DFT results

- 15R-ZnS, under uniaxial strain of -4.5% in the [1-100] direction: PET-OMAD-S (machine-learned potential) strain-induced change in total energy 11.48 meV atom⁻¹, uniaxial stress σ (positive in tension) -4.042 GPa
- ZnTe (F-43m, no. 216), -1.5% (001) biaxial strain, out-of-plane dimension fixed: DFT (LDA) calculated minimum direct band gap 1.465 eV; vs measured: unstrained ZnTe (zincblende, F-43m): band gap = 2.3 eV
- SrAl2O4 (C2, no. 5), biaxially strained by +0.75% in the (010) plane: DFT (PBEsol) lowest optical phonon frequency at Γ (imaginary shown as negative) 68.64 cm^-1, average high-frequency dielectric constant 2.954, long-wavelength refractive index n∞ averaged over polarisation directions 1.719; vs measured: unstrained SrAl2O4 (P21): refractive index = 1.663 (at 589 nm, greatest principal value)
- KIrSe2 (P-3m1): optB88-vdW electron effective mass 0.38 m₀
- In2GaAl3P6 (P31m, no. 157): PET-OMat-S+D3(BJ) (machine-learned potential) cell volume per atom 21.9 Å3/atom
- ZrTiGe2O8 (Immm, no. 71): DFT (PBEsol) calculated electronic band gap 1.42 eV
- RhTi3 (Pm-3m): DFT (r2SCAN) average DOS within approximately ±0.2 eV of the Fermi level 1.544 states/eV per atom, average vF 2.571 10⁵ m/s
- Nb3W3AlSn (R3, no. 146): MS-PBEl average DOS within approximately ±0.2 eV of the Fermi level 0.514 states/eV per atom
- LaYGa2Si2 (P-3m1), on the lattice of LaYGa2Al2: rev-vdW-DF2 average DOS within approximately ±0.2 eV of the Fermi level 0.344 states/eV per atom
- Ag3In3Te5Se (Cm, no. 8): DFT (r2SCAN) average DOS within approximately ±0.4 eV of the Fermi level 0.396 states/eV per atom, Voigt–Reuss–Hill shear modulus 20.51 GPa, Hill-averaged Young's modulus 54.78 GPa, max. Γ phonon freq. (computed cell) 144.5 cm^-1, AgInSe2–AgInTe2 mixing energy (R-3m endmembers as reference) 6.623 meV atom⁻¹, Hill-averaged Poisson ratio 0.336
- RbKMgGeO4 (I-4, no. 82): BLYP hole effective mass mh* harmonically averaged over directions 2.799 m₀
- Ti2NbGe2Si4 (C222): hybrid DFT (HSE06) average DOS within approximately ±0.2 eV of the Fermi level 0.241 states/eV per atom
- CaAg2Te2 (P-3m1, no. 164): PET-OMAD-S (machine-learned potential) cell volume per atom 26.4 Å3/atom
- MgSn2 (P-62m, no. 189): OFR2 (remark: doubtful) average DOS within approximately ±0.2 eV of the Fermi level 0.472 states/eV per atom
- Be2Zn2TeSe3 (C2, no. 5): hybrid DFT (HSE06) cell volume per atom 21.2 Å3/atom
- Ru7Rh (Cmm2, no. 35): DFT (r2SCAN) cell volume per atom 13.5 Å3/atom
- CsAlS2 (C2/c, no. 15), under uniaxial strain of +0.8% in the [010] direction: DFT (r2SCAN) lowest optical phonon frequency at Γ (imaginary shown as negative) 38.31 cm^-1, average high-frequency dielectric constant 3.243, long-wavelength refractive index n∞ averaged over polarisation directions 1.801
- KLiO (Cmce, no. 64), shear strain of +1.5% between the [100] and [010] directions: DFT (PBEsol) (remark: doubtful: the cell may not be fully relaxed) strain-induced change in total energy -0.005 meV atom⁻¹, shear stress τ 0.045 GPa
- W2GaC (R3m), -1.2% biaxial strain in the (0001) plane: optB86b-vdW average DOS within approximately ±0.2 eV of the Fermi level 0.597 states/eV per atom, average vF 3.923 10⁵ m/s
- Rb2TeBr4I2 (C2/m): DFT (PBEsol) lowest optical phonon frequency at Γ (imaginary shown as negative) 22.80 cm^-1, average high-frequency dielectric constant 4.693, long-wavelength refractive index n∞ averaged over polarisation directions 2.166
- B3AlPSb3 (R3m, no. 160): DFT (r2SCAN) (remark: without LO-TO splitting) top zone-centre optical mode 600 cm^-1
- Hg4Br5ClI2 (Fmm2, no. 42): r2SCAN+D3(BJ) cell volume per atom 34.2 Å3/atom
- MoMn2Al (Fm-3m, no. 225): vdW-DF2 net magnetization 0.25 μB per atom
- Al4P2AsSb (I-4, no. 82): DFT (PBEsol) single-crystal elastic constant C13 55.91 GPa, single-crystal elastic constant C33 107.4 GPa, single-crystal elastic constant C44 50.72 GPa, Hill-averaged Poisson ratio 0.274, theoretical Vickers hardness (Hv, empirical model) 5.887 GPa, longitudinal wave velocity of the polycrystalline aggregate 6.157 km/s